Q: What does HSE06 on r2SCAN geometries give for an O atom (bonded to 4 In; 3.35 Å from the defect) at an O vacancy (charge 0; the missing O was bonded to 3 In; nearest metals In at 1.8 Å, In at 1.9 Å, In at 2.4 Å, Zn at 3.0 Å and In at 3.8 Å) in amorphous ternary oxide containing indium and zinc in a mole ratio of 5 to 1 (remark: such values missed their lab check; a learned potential made the glass; the sign means little, as η is near 1)?
A: The ¹⁷O C_Q is -2.85 MHz.